crystal, symmetry, theory, calculated band gap [eV]
tetragonal CdHgBr4, "P-4m2, tetragonal", PBE+D3, 1.67